Simulation summary

At the BEEF-vdW level, SbAsP6 (Pm) (remark: doubtful: it includes the strain energy of another functional's geometry) shows an excess enthalpy over a mechanical mixture of R3m AsP<sub>3</sub> and R3m SbP<sub>3</sub> of 1.883 meV atom⁻¹.